compound, space group, case, theory, DOS within ~0.2 eV of E_F [states/eV per atom], energy difference ΔE with respect to the unstrained lattice [meV per atom], tangential stress [GPa]
trigonal BaSi2, P-3m1, +4.5% shear strain between [11-20] and [0001], WC, 0.373, 8.310, 2.386